r2SCAN ΔSCF on r2SCAN+rVV10 geometries run on hydroxylated wz-ZnO(0001) (5.6 μ-OH nm⁻²), surface Zn atom (bonded to 3 O, and to N of the adsorbate; 1.1 Å below the adsorbate-free surface's top heavy atom) beside the adsorbed product of the step O-H* + Sn(iPr)(NMe2)3 → O-Sn(iPr)(NMe2)2* + HNMe2, coverage 0.92 per nm² (remark: its lab check passed, but had no case like this; the slab has an unscreened polarization field; the slab's own field lowers the top's lines by roughly 0.2 eV against the substrate's; its calibration, in a metal, may not carry over; the product may have lower forms) finished: BE(Zn 2p3/2) relative to E_vac of the surface prior to adsorption (single-line experimental calibration) = 1024.16 eV
DFT (r2SCAN) run on zinc-blende ZnS [F-43m], interstitial H, charge -1 (remark: such values missed their lab check, which had only other elements) finished: initial-state Zn 2p BE shift vs. the perfect crystal (avg. of 2 atoms, 1.8 Å from defect center) = -0.87 eV, initial-state Zn 2p BE shift vs. the perfect crystal (avg. of 2 atoms, 2.3 Å from defect center) = -0.59 eV, initial-state S 2p core-level binding energy shift relative to pristine bulk for an atom 2.8 Å from the defect center (3rd highest value among 3 inequivalent site types at that distance) = -0.76 eV, initial-state S 2p core-level binding-energy shift relative to the perfect crystal, averaged over 4 atoms 2.8 Å from the defect center (2nd highest value among 3 site types at that distance) = -0.55 eV, S 2p binding energy shift from the defect-free crystal in the initial-state approximation, for one atom 2.8 Å from the defect centre (highest value of 3 site types at this distance) = -0.41 eV, initial-state Zn 2p BE shift vs. the perfect crystal (avg. of 3 atoms, 4.5 Å from defect center) = -0.36 eV
transition-state theory with Eckart tunneling on ωB97M-V//ωB97X-D3(BJ) run on the gas-phase protolysis TaH2Cp2(OH) + H2O → TaHCp2(OH)2 + H2 (remark: this method missed its lab check on rates; part of the path wasn't followed, so the barrier may be higher) finished: log10 of the reaction efficiency k/k_coll at 100 °C in the high-pressure limit = -17.4, log10 of the reaction efficiency k/k_coll at 200 °C in the high-pressure limit = -14.7, log10 of the reaction efficiency k/k_coll at 300 °C in the high-pressure limit = -12.9, log10 of the reaction efficiency k/k_coll at 400 °C in the high-pressure limit = -11.6
ωB97X-D3(BJ) run on product complex of the vapor-phase ligand redistribution SiHCl2CH2CH3 + Zn(C2H5)2 → SiHCl(CH2CH3)2 + Zn(C2H5)Cl, singlet finished: relative entropy at 298 K and 1 bar (vs. separated reactants) = -172.7 J/(mol K), Cl–Zn bond length (additional bond between the reactants) = 2.73 Å, order of the additional chlorine-zinc bond between the two reacting species from Mayer analysis = 0.19, sum of Hirshfeld atomic charges Σq over the fragment from reactant 1 = -0.18 e
r2SCAN on PBEsol geometries run on ZrN [Fm-3m], F randomly substituted for N, 2.9 per 100 lattice sites, or 6% of the N sites finished: N(EF) = 0.32 states/(eV atom)
r2SCAN on r2SCAN+rVV10 geometries run on γ-InSe (R3m) with 2 at.% of the Se sublattice occupied by P (3.4×10^20 cm^-3), bulk layered crystal, periodic array of neutral dopants, site beside 3 In (in its layer's lower half, along z), at the undoped r2SCAN+rVV10 lattice, site symmetry 3m, no spin-orbit coupling (remark: not checked against measurements; another form is close in energy, and other methods may prefer it) finished: ΔE on doping of the lowest split VBM level = -0.511 eV, spectral weight carried by the lowest component of the split valence band maximum = 8 %, doping-induced shift of the second-lowest VBM-derived level = 0.090 eV, second-lowest-sublevel spectral weight of the split valence band edge Ev = 92 %
HSE06 on r2SCAN+rVV10 geometries run on α-PbO2-type TiO2 with 2 W for Ti and 1 Ti vacancy in 16 formula units, lowest arrangement found, stress-free (remark: the same calculation in r2SCAN+rVV10 missed its lab check; these methods wrongly put other TiO2 phases below rutile; the α-PbO2-type cell's phonons weren't tested) finished: energy relative to rutile = 22.0 meV per formula unit
DFT (LDA) run on Hf0.5Zr0.5O2 (polar orthorhombic, No. 29) doped with La and W on 6.25% and 3.12% of the cation sites respectively, stress-free, one quasi-random Zr15Hf14La2WO64 cell finished: mean static k value at fixed strain = 24.9, static dielectric constant along the long a axis at fixed strain = 21.7, ε22^S (static) = 27.6, polar-axis (c) static dielectric constant, strain-clamped = 25.3
r2SCAN+rVV10 run on Si(001)-(2×1) slab with the remaining surface sites passivated by hydrogen, band of the antisymmetric Si-C stretch of C bonded to four Si (mixed with the rock of SiH3 bonded to C; the lower in wavenumber of 2 such; 2 modes per cell) at the reacting site after the step Si2H6(g) → SiH3* + SiH3* (at the two atoms of one dimer (bare Si and bare C)), 2.4 nm² cell (remark: not checked against measurements; the product may have lower forms; less sure, as it couples to atoms that were held) finished: infrared intensity per cell for polarization perpendicular to the surface = 0.9 km/mol
rev-vdW-DF2 run on Ir(acac)3 adsorbed on Zn-precovered Ir(111) (15.5 Zn/nm²), 1.61 nm² cell, acac: acetylacetonate finished: net atoms-in-molecules (AIM) charge of the adsorbate = -0.04 e, change in surface work function after adsorption = -0.40 eV, highest adsorbate normal-mode frequency (harmonic approximation) = 3107 cm⁻¹
PBEsol on rescaled r2SCAN geometries run on Ti5Si3 [P63/mcm], bound N–vacancy pair, with the vacancy on the Si site,, N next to 4 Ti, including the vacancy's formation, N taken from NH3 with release of H2, removed Si referred to the pure element (remark: not checked against measurements; a site further from the vacancy may bind it more) finished: energy of solution ΔE_sol (ZPE not included) = 2.30 eV, ΔE_sol (with r2SCAN ZPE correction) = 1.84 eV
DFT (r2SCAN) run on amorphous In-Ga-Zn oxide (In:Ga:Zn = 2:3:1), In atom (neighbours O at 2.01, 2.05, 2.05 and 2.14 Å; nearest metal Ga at 3.25 Å; 2.36 Å from the defect) at an O vacancy (charge +2; the missing O was bonded to 3 In; nearest metals In at 2.2 Å, In at 2.4 Å, In at 2.7 Å, Ga at 2.8 Å and Zn at 3.3 Å) (remark: such values missed their lab check, which had only other elements; a learned potential made the glass) finished: C_Q(¹¹⁵In) = 300 MHz, quadrupole asymmetry parameter η = 0.41
DFT-PBEsol run on (0001)-oriented β-Si3N4 with 6.0 OH and 6.0 NH surface species per nm², band of the umbrella of CH3 bonded to Si (3 modes per cell) at the reacting site after the step O-H* + SiMe3(NMe2) → O-SiMe3* + HNMe2, 1.5 nm² cell (remark: such values missed their lab check in r2SCAN+rVV10; the product may have lower forms) finished: intensity-weighted band center in the harmonic approximation = 1223 cm⁻¹
r2SCAN+rVV10 run on bare Co(0001), reaction Br* + H* → HBr (ligand's removal by adsorbed hydrogen; following HBr → Br* + H*), 0.84 nm² cell finished: transition-state Bader charge of the reacting Br atom = -0.14 e, transition-state Bader charge of the reacting H atom = 0.16 e
DFT (r2SCAN) run on amorphous 4:1:1 indium-gallium-zinc oxide, O atom (bonded to 1 In and 2 Zn; 3.34 Å from the defect) at an O vacancy (charge +2; the missing O was bonded to 2 In and 1 Ga; nearest metals In at 2.3 Å, Ga at 2.6 Å, In at 2.8 Å, Zn at 3.0 Å and In at 3.8 Å) (remark: not checked against measurements; a learned potential made the glass; without the cell's charged background, about 0.2 eV higher per unit of positive charge; with the core hole its sign may differ) finished: initial-state O 1s core-level shift (CLS) from the mean O binding energy in the defect-free film = -0.72 eV, initial-state O 1s core-level shift (CLS) from the same atom's binding energy in the pristine structure = 0.08 eV
DFT (r2SCAN) run on amorphous Ga-Zn oxide (Ga:Zn = 2:1), Zn atom (bonded to 4 O; to 5 O without the defect; 2.36 Å from the defect) at interstitial H (charge -1; as a hydroxyl; nearest metals Ga at 2.2 Å, Ga at 2.2 Å, Zn at 2.4 Å, Ga at 2.9 Å and Ga at 3.1 Å) (remark: such values missed their lab check; a learned potential made the glass; metals trap two of the electrons) finished: ⁶⁷Zn NQCC (C_Q) = 23.1 MHz, quadrupole asymmetry parameter η = 0.74
PBEsol on rescaled r2SCAN geometries run on CoSi [P213], unsupported (111) film with a thickness of 0.76 nm, made, 12 atomic layers, unlike faces with the top one Co-terminated and cut 0.71 Å above the next Si layer, with 3 Cl atoms/nm² adsorbed in an ordered layer on the top face, 300 K, current along [1-21] (remark: not checked against measurements; functionals differ widely on its moments) finished: conductance per unit width in the ballistic limit = 2.61 G₀/nm, specific ballistic conductance Gb/A = 0.266 ×10¹⁵ S/m², specific ballistic conductance (G/A) divided by its bulk value = 3.47, fraction of bulk conductivity at the same constant scattering time = 1.95, relative contribution of the majority spin channel to the total ballistic conductance = 30 %, ballistic conductance ratio G/G_clean (same crystallographic direction) = 0.936
collision-limit rate theory on ωB97M-V//ωB97X-D3(BJ) run on gas-phase reaction Ti(NH2)3Br + NH3 → Ti(NH2)4 + HBr (remark: this method missed its lab check on rates; no saddle was found, and the real rate may be far lower) finished: common logarithm of an upper bound on the high-pressure-limit reaction probability per collision at 100 °C = -14.0, common logarithm of an upper bound on the high-pressure-limit reaction probability per collision at 200 °C = -11.0, common logarithm of an upper bound on the high-pressure-limit reaction probability per collision at 300 °C = -9.0, common logarithm of an upper bound on the high-pressure-limit reaction probability per collision at 400 °C = -7.6
r2SCAN+rVV10 on rescaled rev-vdW-DF2 geometries run on Ru substituted for one Ta atom 3.3 Å beneath the N-terminated (10-11) surface of ε-TaN (remark: the same calculation in rev-vdW-DF2 missed its lab check on pure metals) finished: ΔE_sub (Ru from Ru(s), Ta to Ta(s)) = 3.13 eV
DFT (r2SCAN) run on Ga vacancy with added 3 H near the interface of Si3N4 on the polar faces of Al0.25Ga0.75N, 3.2 Å into the Al0.25Ga0.75N from interface 1, the metal face, (0001), of Al0.25Ga0.75N against Si3N4 (remark: one site in one model; this method missed its lab check) finished: nitrogen-hydrogen bond length, charge state 0 = 1.027 Å, harmonic N-H stretch frequency at charge 0 = 3337 cm⁻¹, anharmonic ν̃(N–H) stretch, charge state 0 = 3172 cm⁻¹, N-D stretch frequency in the harmonic approximation, charge state 0 = 2438 cm⁻¹, anharmonic fundamental N–²H stretch wavenumber, charge state 0 = 2350 cm⁻¹
r2SCAN+rVV10 run on dimerized Ge(100)-(2×1) with one terminal Ge-H bond per dimer atom, etch step (*Ge)2(*GeH)Ge• + CHF3(g) → (*Ge)2(*GeH)GeF + CHF2(g) (the dangling bond taking F from CHF3), 1.28 nm² cell (remark: its k-points omit Γ, so the gap may be too wide) finished: HOMO level of the slab before the etch step (E_vac = 0) = -4.93 eV, lowest unoccupied level of the slab relative to the vacuum level before reaction = -4.18 eV, vacuum-referenced energy of the slab's highest occupied state after reaction and desorption of any volatile product = -5.22 eV
PBEsol ΔSCF on r2SCAN+rVV10 geometries run on amorphous HfO2 with 6.7 OH per nm², surface Hf atom (bonded to 7 O and H; 3.7 Å below the adsorbate-free surface's top heavy atom) beside intact adsorbed AlHMe2, coverage 0.84 per nm² (remark: its lab check passed, but had no case like this; one small patch, and a learned potential made the glass; its calibration, in a metal, may not carry over; less sure for a transition metal in a compound) finished: BE(Hf 4f7/2) relative to E_vac of the surface prior to adsorption (single-line experimental calibration) = 20.47 eV
DFT (r2SCAN) run on GaN, Ta in an interstitial position (Ta_i), charge +3, atom: Ta with 5 N at 1.97 to 2.72 Å and 1 Ga at 2.42 Å, part of the defect (remark: metastable, as the same atoms form a lower defect) finished: Ta Bader charge q (ground state) = 2.21 e
LAK on r2SCAN geometries run on amorphous In-Ga-O with In:Ga = 1:1, O atom (bonded to 3 In; 3.19 Å from the defect) at an O vacancy with one H 2.6 Å away (charge -1; as H on metal; the missing O was bonded to 2 In and 1 Ga; the metals nearest to the vacant site are Ga at 1.6 Å, In at 1.9 Å, In at 2.0 Å, Ga at 3.6 Å and In at 3.7 Å) (remark: such values missed their lab check; a learned potential made the glass; metals trap two of the electrons, and in HSE06 such forms are almost never as stable as charge +1) finished: ¹⁷O quadrupole coupling constant (C_Q) = 5.64 MHz